When RbTlRuBr6 in P312 is calculated with r2SCAN+rVV10 shifted to the HSE06 gap, the refractive index at 589 nm is 0.86.
We ran DFT-r2SCAN on Sr2HfPt4Ga3 in P-4m2 and found that its quadrupole coupling size (Hf) is 783 MHz and its highest NQR line (Hf) is 168 MHz.